DFT results

We ran GAM on Ir2Co3 (I4/mmm) and found that its average DOS within approximately ±0.2 eV of the Fermi level is 1.114 states/eV per atom, its spin polarisation near the Fermi level is -43.30 % and its largest single-site spin moment (m_max) is 1.874 μB.

When the (100) surface of MgNi2Si2 (I4/mmm) (11.4 Å film) is calculated with PBEsol, the average DOS within approximately ±0.2 eV of the Fermi level is 0.456 states/eV per atom.

We ran r²SCAN on a (110) slab of cubic Fe₃Ge (Fm3̄m, #225) (8.0 Å film) and found that its average DOS within approximately ±0.2 eV of the Fermi level is 0.713 states/eV per atom, its spin polarisation near the Fermi level is -45.20 % and its largest single-site spin moment (m_max) is 2.817 μB.

When a (100) slab of tetragonal Ti₂RuB₂ (P4/mbm, #127) (11.6 Å film) is calculated with PBEsol, the average DOS within approximately ±0.2 eV of the Fermi level is 0.611 states/eV per atom.

When a (100)-cut slab of Ag₄In₅ (about 10 Å thick) is calculated with rev-vdW-DF2 (remark: doubtful), the average DOS within approximately ±0.2 eV of the Fermi level is 0.391 states/eV per atom.

When the (11-20) surface of Ba2Pt6AlP (R-3m) (13.1 Å film) is calculated with r²SCAN, the average DOS within approximately ±0.2 eV of the Fermi level is 0.410 states/eV per atom.

When the (0001) surface of TaRh3 (P63/mmc) (6.6 Å film) is calculated with r2SCAN+SOC, the average DOS within approximately ±0.2 eV of the Fermi level is 1.065 states/eV per atom.

When a (100) slab of tetragonal BaLaBi (I4/mmm, #139) (9.9 Å film) is calculated with PBEsol, the average DOS within approximately ±0.2 eV of the Fermi level is 1.274 states/eV per atom.

We ran HISS on the (100) surface of YbCu2Si2 (I4/mmm) (7.8 Å film) and found that its average DOS within approximately ±0.2 eV of the Fermi level is 0.271 states/eV per atom.

When a (101) slab of tetragonal NbV₅W₄ (P4/mmm, #123) (12.0 Å film) is calculated with BLYP, the average DOS within approximately ±0.2 eV of the Fermi level is 0.964 states/eV per atom.

When the (110) surface of NbRhAu (I4mm) (11.9 Å film) is calculated with HISS, the average DOS within approximately ±0.2 eV of the Fermi level is 0.454 states/eV per atom.

We ran r²SCAN on tetragonal Zr₅Fe₄Co (P4/mmm, #123) and found that its average DOS within approximately ±0.2 eV of the Fermi level is 0.796 states/eV per atom, its spin polarisation near the Fermi level is -23.29 % and its largest single-site spin moment (m_max) is 1.832 μB.

We ran r²SCAN on a (010) slab of monoclinic PtNi₃Si₄ (P2₁/m, #11) (3.4 Å film) and found that its average DOS within approximately ±0.2 eV of the Fermi level is 0.427 states/eV per atom.

We ran HSE06 on a (100) slab of tetragonal RuRh₃ (I4/mmm, #139) (7.5 Å film) and found that its average DOS within approximately ±0.2 eV of the Fermi level is 1.172 states/eV per atom.

When a (010) slab of triclinic HfZr₃Nb (P1̄, #2) (7.0 Å film) is calculated with PBEsol, the average DOS within approximately ±0.2 eV of the Fermi level is 1.269 states/eV per atom.

We ran PBEsol on a (112̄0) slab of hexagonal NaFeH₃ (P6₃/mmc, #194) (10.0 Å film) and found that its average DOS within approximately ±0.2 eV of the Fermi level is 0.468 states/eV per atom, its spin polarisation near the Fermi level is -66.17 % and its largest single-site spin moment (m_max) is 1.599 μB.

We ran r2SCAN-L on tetragonal CaIrP (I4₁md, #109) and found that its average DOS within approximately ±0.2 eV of the Fermi level is 0.417 states/eV per atom.

We ran OFR2 on tetragonal SrCaAg₂ (P4/mmm, #123) and found that its average DOS within approximately ±0.2 eV of the Fermi level is 0.795 states/eV per atom and its average electron speed at the Fermi level is 4.826 10⁵ m/s.

We ran HSE06 on a (100) slab of tetragonal Zr₂TiGa₂ (P4/mbm, #127) (10.5 Å film) and found that its average DOS within approximately ±0.2 eV of the Fermi level is 0.431 states/eV per atom, its spin polarisation near the Fermi level is 11.25 % and its largest single-site spin moment (m_max) is 1.337 μB.

We ran HSE06 on a (100) slab of orthorhombic ZrNi₅B₂ (Immm, #71) (5.1 Å film) and found that its average DOS within approximately ±0.2 eV of the Fermi level is 0.370 states/eV per atom.

We ran optPBE-vdW on a (101̄0) slab of trigonal Sc₃As₂S (P3̄m1, #164) (13.1 Å film) and found that its average DOS within approximately ±0.2 eV of the Fermi level is 0.669 states/eV per atom.

We ran BEEF-vdW on the (001) surface of Co2Ni (I41/amd) (10.3 Å film) and found that its average DOS within approximately ±0.2 eV of the Fermi level is 1.113 states/eV per atom and its largest single-site spin moment (m_max) is 1.884 μB.

We ran PBEsol on the (110) surface of FeCoNi3 (I4mm) (6.9 Å film) and found that its average DOS within approximately ±0.2 eV of the Fermi level is 1.330 states/eV per atom, its spin polarisation near the Fermi level is -74.06 % and its largest single-site spin moment (m_max) is 2.943 μB.

We ran PBEsol on a (001) slab of monoclinic Fe₃PdNi₆ (P2₁/m, #11) (8.2 Å film) and found that its average DOS within approximately ±0.2 eV of the Fermi level is 1.061 states/eV per atom, its spin polarisation near the Fermi level is -65.49 % and its largest single-site spin moment (m_max) is 2.945 μB.

When orthorhombic Ti₂Co₃Al (Cmmm, #65) is calculated with N12, the average DOS within approximately ±0.2 eV of the Fermi level is 0.758 states/eV per atom, the spin polarisation near the Fermi level is 21.64 % and the largest single-site spin moment (m_max) is 0.707 μB.

When a (0001) slab of hexagonal FePt₃ (P6₃/mmc, #194) (8.9 Å film) is calculated with HSE06 (remark: doubtful), the average DOS within approximately ±0.2 eV of the Fermi level is 0.473 states/eV per atom and the spin polarisation near the Fermi level is -6.92 %.

We ran BEEF-vdW on a (010)-cut slab of Cu₂GeTe₃ (about 13 Å thick) and found that its average DOS within approximately ±0.2 eV of the Fermi level is 0.175 states/eV per atom.

We ran HSE06 on hexagonal MgYAu₂ (P6₃/mmc, #194) and found that its average DOS within approximately ±0.2 eV of the Fermi level is 0.543 states/eV per atom.

We ran r2SCAN+rVV10 on the (001) surface of Ti3CN2 (Cmcm) (8.5 Å film) and found that its average DOS within approximately ±0.2 eV of the Fermi level is 0.309 states/eV per atom.

When a (010) slab of MnP-type WP (9.7 Å film) is calculated with rMS-RPBEl, the average DOS within approximately ±0.2 eV of the Fermi level is 0.552 states/eV per atom.

We ran PBEsol on a (112̄0) slab of rhombohedral Y₂PTe (R3̄m, #166) (8.1 Å film) and found that its average DOS within approximately ±0.2 eV of the Fermi level is 0.479 states/eV per atom.

We ran PBEsol on the (11-20) surface of HfTi3As2P2 (P3m1) (8.9 Å film) and found that its average DOS within approximately ±0.2 eV of the Fermi level is 0.636 states/eV per atom.